Computed values

r2SCAN predicts that tetragonal ordered Hf0.25Zr0.75O2 (space group I-42m, no. 121) has a maximum longitudinal piezoelectric stress coefficient of 0.72 C m⁻², a hydrostatic piezoelectric strain coefficient (magnitude) of 0.0 pC/N, a maximum longitudinal g coefficient of 27.3 mV m/N, a largest electromechanical coupling k_t² of 0.4 % and a maximum e_31,f of 1.55 C m⁻². r2SCAN predicts that hexagonal InBeLa3S7 (space group P63, no. 173) has a maximum longitudinal piezoelectric stress coefficient of 1.34 C m⁻², a maximum longitudinal piezoelectric coefficient d_33* of 23.5 pC/N, a largest shear piezoelectric strain coefficient of 24.3 pC/N, a hydrostatic piezoelectric strain coefficient (magnitude) of 10.4 pC/N, a maximum longitudinal g coefficient of 111 mV m/N and a largest electromechanical coupling k_t² of 11.3 %. r2SCAN gives trigonal ordered Mg0.5Hg0.5S (space group P3m1, no. 156) a maximum longitudinal piezoelectric stress coefficient of 0.51 C m⁻², a maximum longitudinal piezoelectric coefficient d_33* of 10.7 pC/N, a largest shear piezoelectric strain coefficient of 20.6 pC/N, a hydrostatic piezoelectric strain coefficient (magnitude) of 0.5 pC/N, a maximum longitudinal g coefficient of 105 mV m/N and a largest electromechanical coupling k_t² of 3.0 %. r2SCAN predicts that tetragonal BiGaPd2Zr2 (space group I-42d, no. 122) has a maximum longitudinal piezoelectric stress coefficient of 0.19 C m⁻², a maximum longitudinal piezoelectric coefficient d_33* of 1.5 pC/N, a largest shear piezoelectric strain coefficient of 3.1 pC/N, a hydrostatic piezoelectric strain coefficient (magnitude) of 0.0 pC/N, a maximum longitudinal g coefficient of 7.1 mV m/N and a largest electromechanical coupling k_t² of 0.1 %. r²SCAN and HSE06 predicts that half-Heusler BiNiGd has a maximum longitudinal piezoelectric stress coefficient of 0.22 C m⁻², a maximum longitudinal piezoelectric coefficient d_33* of 2.6 pC/N, a largest shear piezoelectric strain coefficient of 4.6 pC/N, a hydrostatic piezoelectric strain coefficient (magnitude) of 0.0 pC/N, a maximum longitudinal g coefficient of 14.2 mV m/N and a largest electromechanical coupling k_t² of 0.2 %. r2SCAN gives Hg(OH)F (space group P212121) a maximum longitudinal piezoelectric stress coefficient of 0.02 C m⁻², a maximum longitudinal piezoelectric coefficient d_33* of 1.0 pC/N, a largest shear piezoelectric strain coefficient of 3.8 pC/N, a hydrostatic piezoelectric strain coefficient (magnitude) of 0.0 pC/N, a maximum longitudinal g coefficient of 12.8 mV m/N and a largest electromechanical coupling k_t² of 0.0 %. r²SCAN+U and HSE06 gives trigonal MnSrTeO6 (space group P312, no. 149) a maximum longitudinal piezoelectric stress coefficient of 0.29 C m⁻², a maximum longitudinal piezoelectric coefficient d_33* of 2.5 pC/N, a largest shear piezoelectric strain coefficient of 5.5 pC/N, a hydrostatic piezoelectric strain coefficient (magnitude) of 0.0 pC/N, a maximum longitudinal g coefficient of 23.9 mV m/N and a largest electromechanical coupling k_t² of 0.3 %. r2SCAN gives tetragonal GaOF (space group P41212, no. 92) a maximum longitudinal piezoelectric stress coefficient of 0.00 C m⁻², a maximum longitudinal piezoelectric coefficient d_33* of 0.0 pC/N, a largest shear piezoelectric strain coefficient of 0.8 pC/N, a hydrostatic piezoelectric strain coefficient (magnitude) of 0.0 pC/N, a maximum longitudinal g coefficient of 0.0 mV m/N and a largest electromechanical coupling k_t² of 0.0 %.